## pristine aluminum (100) surface, one impact of a neutral 25 eV Ar atom, target at 0 K, bombarded at normal incidence, line of incidence 1.06 and 1.96 Å from two Al atoms in the top surface plane, depth zero at the highest host atom, negative on the vacuum side
r2SCAN molecular dynamics results
remark: one trajectory, not a mean
kinetic energy of the projectile (at 36 fs): 7.31 eV
kinetic energy of the projectile (at 49.9 fs): 3.07 eV
kinetic energy of the projectile (at 131.7 fs): 0.32 eV
kinetic energy of the projectile (at 201.9 fs): 1.10 eV
kinetic energy of the projectile (at 229.1 fs): 1.27 eV
kinetic energy of the projectile (at 283.7 fs): 1.37 eV

## non-crystalline SiO2 with OH, in reconstructed form, one impact of a neutral 25 eV Ar atom, at normal incidence, lateral offsets 1.06 Å from O (2.2 Å down from the top) and 1.50 Å from Si (2.4 Å down from the top), surface at 0 K, at F_max on the projectile
r2SCAN molecular dynamics results
remark: the total energy wasn't well conserved; one trajectory, not a mean; a learned potential made the glass
kinetic energy of the projectile: 14.64 eV

## p(2×2) buckled-dimer model of the bare Si0.5Ge0.5(100) surface, one impact of a neutral 35 eV Ar atom, along the surface normal, targeted 0.1 Å off the highest Si atom, path 0.10 Å from Si (0.9 Å deep) and 1.97 Å from Ge (3.1 Å deep), 0 K slab, depth zero at the host's highest atom, positive downward
r2SCAN molecular dynamics results
remark: one trajectory, not a mean
kinetic energy of the projectile (at 1 fs): 35.02 eV
kinetic energy of the projectile (at 6 fs): 34.93 eV
kinetic energy of the projectile (at 11 fs): 34.39 eV
kinetic energy of the projectile (at 16.1 fs): 32.15 eV
kinetic energy of the projectile (at 21.7 fs): 18.27 eV
kinetic energy of the projectile (at 23 fs): 11.98 eV

## pristine tungsten (100) surface, one impact of a neutral 15 eV He atom, incidence: normal, impact parameters: 1.18 Å (first-layer W) and 1.37 Å (W, 1.5 Å deep), slab temperature: 0 K, depth origin: topmost host atom, positive downward
r2SCAN molecular dynamics results
remark: one trajectory, not a mean
kinetic energy of the projectile (at 614.8 fs): 0.63 eV

## reconstructed clean β-Si3N4(0001), one impact of a neutral 50 eV Ar atom, tilted 55° from normal incidence, impact parameter 0.82 Å relative to N 0.5 Å under the top and 1.53 Å relative to Si 1.9 Å under the top, 0 K, depth referenced to the highest host atom (negative above)
r2SCAN molecular dynamics results
remark: one trajectory, not a mean
kinetic energy of the projectile (at 115.5 fs): 4.31 eV

## Si(100)-(2×1), with one Cl on each dimer atom, one impact of a neutral 5 eV Cl atom, incident along the normal, on a line that passes 1.91 Å from Si 1.2 Å below the top and 0.14 Å from Si 2.5 Å below the top, slab at 0 K, depths below the host's highest atom, negative above it
r2SCAN molecular dynamics results
remark: one trajectory, not a mean
kinetic energy of the projectile (at 1.3 fs): 5.28 eV
kinetic energy of the projectile (at 13 fs): 5.27 eV
kinetic energy of the projectile (at 24.9 fs): 4.99 eV
kinetic energy of the projectile (at 37.2 fs): 4.58 eV
kinetic energy of the projectile (at 50 fs): 4.35 eV
kinetic energy of the projectile (at 62.9 fs): 4.51 eV

## GaN(0001) covered with ¾ Cl per top-layer Ga, one impact of a neutral 15 eV Ar atom, perpendicular impact 0.1 Å from the topmost atom (Cl), trajectory 0.13 Å from Cl at +2.1 Å relative to the top and 0.40 Å from Ga at the top, substrate T = 0 K, depth referenced to the highest host atom, negative values above it
r2SCAN molecular dynamics results
remark: the total energy wasn't well conserved; one trajectory, not a mean
kinetic energy of the projectile (at 76.6 fs): 2.03 eV
kinetic energy of the projectile (at 95.7 fs): 2.07 eV
kinetic energy of the projectile (at 115.4 fs): 2.06 eV